We ran Meep, on r²SCAN+U with the gap of HSE06 on FMo4O11 (Pc, No. 7) (gap: HSE06, wavelength: 281, period: 113, width: 34, height: 170) and found that its ER of the wire-grid polarizer (WGP) at 281 nm is 39.4 dB and its TM transmittance of the wire-grid polarizer at 281 nm is 40 %.